Computed values

PET-OMAD-S (machine-learned potential) run on Mo5Ta (Cmmm, No. 65) finished: lowest optical-branch frequency at the BZ center (negative for an imaginary mode) = 155.2 cm⁻¹
r²SCAN run on HfCuPd3Zn (R3m) finished: lowest optical-branch frequency at the BZ center (negative for an imaginary mode) = -80.65 cm⁻¹
r²SCAN run on GeSi7C2 (R3m) finished: lowest optical-branch frequency at the BZ center (negative for an imaginary mode) = 85.85 cm⁻¹
GGA-PBEsol run on FLaS (P63/mmc, No. 194) finished: lowest optical-branch frequency at the BZ center (negative for an imaginary mode) = 82.06 cm⁻¹, lattice thermal conductivity at room temperature, averaged over x, y and z = 4.248 W/m·K, lattice thermal conductivity κ_⊥ (normal to c) at room temperature = 4.619 W/m·K, lattice thermal conductivity parallel to c (300 K) = 3.505 W/m·K, isotropic average of the lattice thermal conductivity tensor at room temperature in the absence of isotopic disorder = 4.252 W/m·K
BEEF-vdW run on cubic Al3Ti finished: lowest optical-branch frequency at the BZ center (negative for an imaginary mode) = 260.1 cm⁻¹
PET-OMAD-S+D3(BJ) (machine-learned potential) run on HNSr (I4mm, No. 107) finished: lowest optical-branch frequency at the BZ center (negative for an imaginary mode) = 234.7 cm⁻¹
GGA-PBEsol run on AgCuSb (F-43m, No. 216) finished: lowest optical-branch frequency at the BZ center (negative for an imaginary mode) = 114.8 cm⁻¹
SevenNet-l3i5 (machine-learned potential) run on Cu2KRbTe4Zr (P2, No. 3) finished: lowest optical-branch frequency at the BZ center (negative for an imaginary mode) = 39.32 cm⁻¹